Simulation summary

Formula	Space group	Case	Method	Remark	Surface energy [J/m^2]	experiment
Ga4AlP5	Imm2	(100) surface, 7.8 Å film	SevenNet-l3i5 (machine-learned potential)	-	0.74	-
strontium dihydride(111) surface	Fm-3m	film thickness 13.5 Å	PBE	-	0.30	-
bcc molybdenum(110) surface	-	film thickness 8.9 Å	r2SCAN+rVV10	doubtful: it includes the strain energy of another functional's geometry	3.37	Mo (Im-3m): mean surface energy 1.96 J/m² (solid-vapor, at the melting point)
Li2Au5	C2/m	(100) surface, 4.7 Å film	PBE	doubtful: it includes the strain energy of another functional's geometry	0.67	-
wurtzite magnesium selenide(11-20) surface	P6₃mc	film thickness 6.3 Å	r²SCAN	-	0.53	-
palladium nickel germanide PdNiGe	P4/nmm	(001) surface, film thickness 12.6 Å	WC	doubtful: it includes the strain energy of another functional's geometry	1.35	-
NiSi2	Fm-3m	(111) surface, 9.4 Å film	LDA	doubtful: it includes the strain energy of another functional's geometry	1.28	-
β-trisilicon tetranitride(0001) surface	P6₃/m	film thickness 4.4 Å	WC	-	3.14	Si3N4 (phase not stated): mean surface energy 1.8 J/m² (powder, clean, not oxidised)